Simulation summary

According to r2SCAN+rVV10, the reaction O-H* + ZnEt2 → O-ZnEt* + C2H6 (first ligand exchange) on amorphous Al2O3 with an areal OH density of 7.2 groups/nm² (slab model with a 1.11 nm² lateral cell) (remark: one patch of a glass that a learned potential made) has a R(H-C) in the transition-state geometry, new bond of 1.50 Å, a R(Zn-O) in the transition-state geometry, new bond of 2.69 Å, a R(O-H) in the transition-state geometry, bond broken of 1.21 Å, a R(Zn-C) in the transition-state geometry, bond broken of 2.08 Å and a lower bound on ν‡ (imaginary mode, absolute value) of 1017 cm^-1. At the r2SCAN+rVV10 level, the reaction O-H* + Ga(tBu)3 → O-Ga(tBu)2* + isobutane (first ligand exchange) on OH-terminated β-Ga2O3(010) with 5.8 terminal OH/nm² plus 5.8 bridging OH/nm² (slab model with a 1.37 nm² lateral cell) shows a R(H-C) in the transition-state geometry, new bond of 1.45 Å, a R(Ga-O) in the transition-state geometry, new bond of 2.11 Å, a R(O-H) in the transition-state geometry, bond broken of 1.21 Å, a R(Ga-C) in the transition-state geometry, bond broken of 2.40 Å and a lower bound on ν‡ (imaginary mode, absolute value) of 1243 cm^-1.